Computed values

| Formula | Space group | Case | Method | Remark | Result |
|---|---|---|---|---|---|
| amorphous In-Ga-Zn oxide (In:Ga:Zn = 3:1:1) | - | O atom (neighbours Zn at 2.05 Å (which has 4 O), Zn at 2.08 Å (4 O), In at 2.10 Å (5 O), In at 2.16 Å (4 O); 2.46 Å from the defect) at an O vacancy (charge +2; the missing O was bonded to 3 In and 1 Zn; nearest metals In at 2.5 Å, In at 2.6 Å, Zn at 2.7 Å, In at 2.9 Å and In at 3.4 Å) | DFT (r2SCAN) | not checked against measurements; a learned potential made the glass; without the cell's charged background, about 0.2 eV higher per unit of positive charge; with the core hole its sign may differ | initial-state O 1s core-level binding energy shift relative to the O average in the defect-free film 0.93 eV; initial-state ΔBE(O 1s) vs. the same atom without the defect 0.95 eV |
| gallium nitride | - | lithium at an interstitial site, C3v-symmetric defect, net charge +1 | HSE06 at r2SCAN's lattice | - | ⟨d(Li–N)⟩ over 3 N neighbors of the defect Li 1.946 angstrom |
| ZnTe (F-43m) with I replacing 1.56% of the Te atoms (2.8×10²⁰ cm⁻³) | - | neutral dopants in a periodic supercell, lattice constants fixed at the undoped r2SCAN+rVV10 values, without SOC | DFT (r2SCAN) | the same calculation in HSE06 missed its lab check | calculated Δ(E_C − E_V) of the pristine host with the same density n of jellium-compensated electrons -0.004 eV |
| GeO2 (amorphous) | - | one NH3 molecule, at one cell's bottleneck, in a ring of 11 Ge and 11 O atoms, centred 2.21 Å from the nearest atom of the undisturbed glass, closest contact H to O 1.84 Å | transition-state theory on r2SCAN+rVV10 | not checked against measurements; a learned potential made the glass; may hold only below about 10^-8 Pa; a lower path may be missing; uncertain by an order of magnitude or more; a real film may be far more permeable | log10 permeability coefficient (mol m⁻¹ s⁻¹ Pa⁻¹) for that cell at 25 °C, dilute gas -19.7 |
| Si vacancy near the HfO2/Si(001) interface | - | 4.6 Å into the Si from interface 2, the lower (001) face of Si against HfO2, at a site bonded to 4 Si | HISS | one site in one model; a metastable level in HSE06; the same calculation in HSE06 missed its lab check | (+1/0) charge transition level above the Si VBM 0.19 eV |
| HfZrO4 | Pc | Ti on Hf's site next to interstitial H, polar orthorhombic phase, Hf and Zr in alternate (001) planes, charge -3, spin 1, about C1 symmetry, nucleus: Hf with 7 O at 2.04 to 2.28 Å, 3.53 Å from the atom with the most spin | DD-PBE0 on HSE06 geometries | hardly checked against measurements for such a metal; the isotropic part lacks core polarization | ¹⁷⁷Hf isotropic hyperfine parameter a_iso 2.44 MHz; ¹⁷⁷Hf anisotropic hyperfine parameter b (A∥ = a + 2b) 0.14 MHz |
| clean Si0.25Ge0.75(001)-2×1 | - | band of the rock of AsH2 bonded to Si (one mode per cell) at the reacting site after the step AsH3(g) → AsH2* + H* (at the two atoms of one dimer (bare Si and bare Si)), 2.5 nm² surface cell | rev-vdW-DF2 | the product may have lower forms | harmonic frequency 604 cm^-1 |
| ZnO (wurtzite), Be content 8.33% of cation sites | - | film orientation (0001), -1% biaxial strain, single quasi-random Zn44Be4O48 supercell, lowest unconstrained path located for switching 48 formula units | HSE06 on r2SCAN+rVV10 geometries | - | calculated VBM–CBM gap (at the transition state) 2.78 eV |
| α-Al2O3 | R-3c | Ca on Al's site next to Mg on Al's site, charge -1, spin 1/2, about C1 symmetry, nucleus: Al with 6 O at 1.85 to 1.98 Å, 1.85 Å from the atom with the most spin | r2SCAN on HSE06 geometries | - | aluminum-27 nuclear quadrupole coupling eQV_zz/h -1.88 MHz; site spin magnetisation (Voronoi-cell integration) -0.003 electrons |
| nickel at a Σ13 (510)[001] symmetrical tilt grain boundary in body-centered cubic molybdenum | - | interstitial site, solute coverage 3.95 atoms/nm² | PBEsol + Landauer transport | the same calculation in r2SCAN missed its lab check on pure metals' clean boundaries; may not be converged | additional specific resistance due to the solute 0.033 fΩ m²; area-specific resistance 0.593 fΩ m²; R̄ 43.0 %; conductance per area from the Landauer formula 0.7252 ×10¹⁵ S/m² |
| Ru-site In in amorphous Ru50Zr50 | - | averaged over sites | DFT (r2SCAN) | not checked against measurements; a learned potential made the glass; sites were chosen for an easy hop of the host's atom | migration energy for exchange with a neighbouring Ru vacancy 0.83 eV |
| amorphous InZnO_x (In/Zn = 1/2) | - | O atom (bonded to 1 In and 3 Zn; 2.74 Å from the defect) at interstitial H (charge -1; as H on metal; nearest metals Zn at 1.6 Å, In at 1.8 Å, Zn at 2.4 Å, Zn at 2.9 Å and Zn at 3.1 Å) | DFT (r2SCAN) | such values missed their lab check; a learned potential made the glass; usually not the lowest form at this charge | ¹⁷O QCC (C_Q) -1.04 MHz; electric field gradient asymmetry parameter 0.66 |
| aqueous cleavage of the Si-H bond of SiH-H at an edge of a ten-atom, H-capped silicon cage mimicking a (100) face, by HF2⁻ | - | 3 added explicit waters, c(etchant) = 1 mol/L, along the associative path | ωB97M-V/C-PCM//B3LYP-D4 | this method missed its lab check; the change with temperature is unreliable | lg(k/s⁻¹) per bond from Eyring theory at 80 °C and c(etchant) = 1 mol/L -3.0 |
| a single Pt adatom on monolayer MoS2 under 3% of biaxial tension | - | - | transition-state theory on HSE06//r2SCAN+rVV10 with r2SCAN+rVV10's prefactor | the same calculation in r2SCAN+rVV10 missed its lab check on barriers | adatom hop rate per path along the easy diffusion direction at 25 °C 14 s⁻¹; adatom hop rate per path along the easy diffusion direction at 100 °C 2400 s⁻¹; adatom hop rate per path along the easy diffusion direction at 250 °C 880000 s⁻¹; adatom hop rate per path along the easy diffusion direction at 400 °C 2.3e+07 s⁻¹ |
| Al(N(CH3)2) adsorbed on Al/Rh-terminated RhAl(110) precovered with 15.8 Al per nm² | - | supercell area of 1.01 nm² | RPBE//rev-vdW-DF2 | the same calculation in rev-vdW-DF2 missed its lab check on clean surfaces; the surface itself rearranges | formation energy referenced to solid Al and gas-phase CH4, NH3 and H2 1.99 eV; coverage-induced change in adsorption energy from the clean surface (positive if weaker) 1.23 eV |
| gas-phase silylation reaction SiH2I2 + SiH2Cl2 → SiH2ISiHCl2 + HI | - | - | ωB97X-D3(BJ) | - | Si-Si distance (new bond in the first product) 2.32 Å; Si-Si Mayer bond order (new bond in the first product) 0.92; Hirshfeld charge of the reaction-site Si atom in the first product 0.19 e; H-I distance (new bond, second product) 1.61 angstrom; Mayer bond order of the new H-I bond in the second product 0.99 |
| amorphous GaZnO_x (Ga/Zn = 1/2) | - | O atom (bonded to 4 Zn; 3.22 Å from the defect) at an O vacancy holding one H (charge +1; as H on metal; the missing O was bonded to 1 Ga and 3 Zn; nearest metals Zn at 1.7 Å, Zn at 2.3 Å, Zn at 2.5 Å, Zn at 2.6 Å and Ga at 3.3 Å) | HSE06 on r2SCAN geometries | such values missed their lab check; a learned potential made the glass; includes a lasting rearrangement of the glass | ¹⁷O QCC (C_Q) -2.37 MHz |
| amorphous mixed oxide of indium, gallium and zinc in the atomic proportions 1:3:6 | - | Zn atom (neighbours O at 1.93, 1.98 and 2.04 Å; nearest metal Zn at 2.80 Å; 1.58 Å from the defect) at an O vacancy with one H 2.4 Å away (charge 0; as H on metal; the missing O was bonded to 1 Ga and 2 Zn; the metals nearest to the vacant site are Zn at 1.6 Å, Ga at 1.8 Å, Ga at 2.7 Å, Zn at 2.9 Å and Zn at 3.4 Å) | DFT (r2SCAN) | a learned potential made the glass; this form is never the stable one in HSE06 | integrated s spin density within the atom's PAW sphere 0.067 electrons; spin-up minus spin-down p occupancy of the atom's PAW sphere 0.058 electrons; local d spin magnetization in the PAW sphere 0.000 electrons |
| amorphous SiO2 with an OH coverage of 4.1 nm⁻² | - | etch step (*O)2SiF2 + HF(g) → (*O)SiF3 + *OH (HF breaking the Si-O back bond), site with one Si atom initially bonded to two F (1.58, 1.58 Å) and two O (1.59, 1.61 Å), 1.45 nm² surface cell | rev-vdW-DF2//r2SCAN+rVV10 | not checked against measurements; one patch of a glass that a learned potential made; one site of one small amorphous model; the surface is metastable, as it has a lower form | adsorption energy before reaction (negative if bound) -0.58 eV |
| amorphous InGaO_x (In/Ga = 1/5) | - | O atom (bonded to 1 In and 2 Ga; 3.20 Å from the defect) at interstitial H (charge -1; as a hydroxyl; nearest metals Ga at 2.4 Å, In at 2.6 Å, Ga at 2.7 Å, Ga at 2.9 Å and Ga at 2.9 Å) | LAK on r2SCAN geometries | such values missed their lab check; a learned potential made the glass; metals trap two of the electrons, and in HSE06 such forms are almost never as stable as charge +1 | ¹⁷O QCC (C_Q) 4.61 MHz |
| clean monoclinic HfO2(001) slab | - | O atom (bonded to 2 O) of intact adsorbed O3, at a coverage of 0.95/nm² | PBEsol ΔSCF on r2SCAN+rVV10 geometries | its lab check passed, but had no case like this; the surface is metastable, as it has a lower form; at best metastable, as a reacted form is lower; a bond of the surface opens; less sure, as electrons probably drifted into a level that the hole pulls down | O 1s binding energy (referenced to the vacuum level of the adsorbate-free surface, calibrated to one measured line) 540.54 eV; ΔBE(O 1s) vs. the substrate peak 4.36 eV |
| reaction Ru(cod)(CO)3* → Ru(CO)3* + cod* on Ru(0001) precovered with 7.5 NH per nm² | - | 1.59 nm² cell, cod: 1,5-cyclooctadiene | harmonic transition-state theory on r2SCAN+rVV10//rev-vdW-DF2 | the same calculation in rev-vdW-DF2 missed its lab check on clean surfaces' barriers; the layer has a lower arrangement that the search missed; only an estimate, as no saddle converged; may be too fast, as any rise to the separated fragments isn't counted | log₁₀ of the reaction probability per gas-surface collision at 300 °C, without blocking by the layer 0.0 |
| gas-phase insertion pathway from WF6 + SiHCl to W(SiHClF)F5 | - | - | ωB97M-V//ωB97X-D3(BJ) | - | Eckart-barrier tunneling enhancement factor at the highest saddle point at 100 °C 1; Eckart-barrier tunneling enhancement factor at the highest saddle point at 200 °C 1; Eckart-barrier tunneling enhancement factor at the highest saddle point at 300 °C 1; Eckart-barrier tunneling enhancement factor at the highest saddle point at 400 °C 1 |
| acetic acid molecule adsorbed on the bare (100) surface of TaC | - | molecular adsorbate, areal density 0.78 nm⁻² | r2SCAN+rVV10 | - | deformation energy of the substrate 0.85 eV; E_def(adsorbate) 3.16 eV; interaction energy between the deformed adsorbate and the deformed surface -5.37 eV; non-local dispersion part of the adsorption energy -0.38 eV |
| amorphous mixed oxide of indium, gallium and zinc in the atomic proportions 10:1:1 | - | O atom (bonded to 3 In; 2.80 Å from the defect) at an O vacancy holding two H (charge 0; as two H on metals; the missing O was bonded to 2 Ga and 1 Zn; nearest metals Ga at 1.6 Å, Ga at 2.1 Å, Zn at 2.1 Å, Ga at 3.2 Å and In at 3.5 Å) | LAK on r2SCAN geometries | such values missed their lab check; a learned potential made the glass; includes a lasting rearrangement of the glass | ¹⁷O QCC (C_Q) 2.52 MHz |
| short-circuited Mo(110)/wurtzite Al0.67Sc0.33N(0001)/Mo(110) capacitor | - | 8 cation planes thick, ordered alloy with zigzag chains of the rarer cation, bcc Mo strained to fit the film, abrupt single-domain model, with 1 N removed and 1 O added for each outermost cation at its top interface, polarized away from the top interface, planes counted from the interface that the polarization points away from | r2SCAN+rVV10 | not checked against measurements | out-of-plane polar offset Δz(cation–anion) at cation plane 8 0.55 angstrom |
| (001)Si/Si4O5N2 structure | - | Si dangling bond (backed by three Si, a centre of the Pb family) with N in place of the Si (charge 0; 0.8 Å into the Si from the interface; nearest its centre are N at 0.0 Å, Si at 1.8 Å and Si at 1.8 Å) in a stack | PBEsol on HSE06 geometries | atoms' shifts narrowly missed their lab check; one small model of the interface | mean defect-induced chemical shift of the silicon 2p binding energy (initial state, 3 atoms at 3.6 Å from the defect centre) 0.04 eV; defect-induced ΔE_B(Si 2p) (initial state, averaged over 2 atoms 3.7 Å from the defect center, lower of 2 distinct values there) 0.05 eV; defect-induced initial-state Si 2p binding-energy shift for one atom 3.7 Å from the defect center (higher-valued of 2 site types at that distance) 0.12 eV; change in initial-state O 1s binding energy caused by the defect at one atom 3.7 Å from its centre -0.10 eV; change in initial-state O 1s binding energy caused by the defect at one atom 3.8 Å from its centre -0.09 eV; change in initial-state Si 2p binding energy caused by the defect at one atom 3.8 Å from its centre 0.08 eV |
| amorphous In-Ga-Zn oxide (In:Ga:Zn = 5:1:6) | - | In atom (bonded to 6 O; 3.55 Å from the defect) at an O vacancy with one H 2.0 Å away (charge -1; as H on metal; the missing O was bonded to 1 In, 1 Ga and 1 Zn; the metals nearest to the vacant site are Zn at 1.6 Å, Ga at 1.7 Å, In at 2.3 Å, Zn at 3.4 Å and In at 3.4 Å) | DFT (r2SCAN) | not checked against measurements; a learned potential made the glass; it may ionize in a larger cell; metals trap two of the electrons, and in HSE06 such forms are almost never as stable as charge +1; without the cell's charged background, about 0.2 eV higher per unit of positive charge; with the core hole its sign may differ | initial-state In 1s core-level binding energy shift relative to the In average in the defect-free film 0.21 eV; initial-state ΔBE(In 1s) vs. the same atom without the defect 0.07 eV |
| solid Tl(acac) | - | molecular crystal, space group Iba2, 4 formula units per primitive cell | PBE0-D4//rev-vdW-DF2 | the same calculation in rev-vdW-DF2 missed its lab check on differences between like compounds; melting and decomposition are ignored; this method overstates metal-organics' vapor pressures, on average over tenfold; the molecule's bonding changes as it leaves the crystal | base-10 logarithm of the vapor pressure in Pa at 25 °C -3.7; base-10 logarithm of the vapor pressure in Pa at 75 °C -1.0; base-10 logarithm of the vapor pressure in Pa at 125 °C 1.0; base-10 logarithm of the vapor pressure in Pa at 175 °C 2.5; T_sub(P_vap = 1 Torr) 433 K |
| 1L MoS2 covered by amorphous HfO2 | - | Hf atom (bonded to 5 O at 1.95 to 2.24 Å and 1 F at 2.18 Å; bonded to the added F; 2.3 Å into the amorphous HfO2 from the interface) at an O vacancy with added F (charge +1; 1.0 Å into the amorphous HfO2 from the interface) in a stack | HSE06 on HSE06+D3(BJ) geometries | one small model of the interface | q_Hf (IAO, ground state) 1.51 e |
| 4H-SiC (P63mc) with Al on 0.781% of the C sites (3.8×10²⁰ cm⁻³) | - | periodic array of neutral dopants, site beside 4 Si (quasi-cubic), at the undoped r2SCAN lattice, site symmetry 3m, no spin-orbit coupling | LAK on r2SCAN geometries | not checked against measurements; another form is close in energy, and other methods may prefer it | relative valence-band velocity after folding correction, at a hole filling of one per dopant 0.98; retained unfolding weight (valence band, at the level for 1 hole per dopant) 85 %; Al contribution to the valence band at the one-hole-per-dopant level 0.1 %; share of the band on the replaced atom before doping, valence band, at the level that one hole per dopant would reach 0.6 % |
| reaction Ir(EtCp)(CO)2* → Ir(EtCp)(CO)* + CO* on Ir(111) precovered with 5.6 NH per nm² | - | supercell area of 1.61 nm² | RPBE//rev-vdW-DF2 | the layer rearranges into a higher form than its reference, and a lower one may exist; an adsorbate's ring lies on the surface, and has nearly left its metal; the layer has a lower arrangement that the search missed; the barrier may be too high, as the path starts above the reactants' lowest state; the search may have missed a lower arrangement of the layer | intrinsic activation energy of the surface step, from the adsorbed reactant 0.83 eV |